Simulation summary

We ran PBE0 on orthorhombic TiVSn2O8 (space group Immm, No. 71) and found that its calculated energy gap is 3.8 eV.
We ran r²SCAN on cubic SnO (space group P2_13, No. 198) and found that its calculated min. direct gap is 2.477 eV. Measurements on SnO (P4/nmm) find a smallest direct gap of 2.5 eV.
When Ti3FeRh2 (space group P4/mmm) is calculated with PET-OMat-S (machine-learned potential), the shear modulus (VRH average) is 60.02 GPa, the Young's modulus (Voigt–Reuss–Hill average) is 162.1 GPa, the c11 is 281.7 GPa, the c12 is 115.0 GPa, the c13 is 143.9 GPa and the c33 is 250.1 GPa.
We ran r²SCAN on tetragonal LaCdSi (space group I4_1md, No. 109) (on the lattice of LaAgSi) and found that its average nearest-neighbor distance ⟨dNN⟩ is 2.782 Å and its average Cd-site bond length (3 nearest neighbors) is 2.524 Å.
We ran r²SCAN on cubic Mo3W (space group Pm-3n, No. 223) and found that its crystallographic density Dx is 12.27 g cm⁻³, its average nearest-neighbor distance ⟨dNN⟩ is 2.592 Å, its cell length a is 5.035 Å and its average Mo-site bond length (14 nearest neighbors) is 2.926 Å.
When tetragonal HgCd2S3 (space group I-4m2, No. 119) is calculated with r²SCAN, the c33 is 70.95 GPa, the c44 is 24.39 GPa, the ν_VRH is 0.376, the polycrystalline P-wave velocity is 3.813 km/s, the transverse sound velocity vt of the polycrystalline aggregate is 1.697 km/s and the θD from the mean sound velocity is 193.2 K.
We ran r²SCAN on Ca2SiGeO6 (space group Fm-3m) (on the lattice of Sr2SiGeO6) and found that its average nearest-neighbor distance ⟨dNN⟩ is 1.991 Å and its average Ca-site bond length (12 nearest neighbors) is 2.637 Å.
When tetragonal CaFe2Al3 (space group P4/mmm, No. 123) (on the lattice of CaRu2Al3) is calculated with r²SCAN+SOC, the magnetization M is 0.8 μB per atom.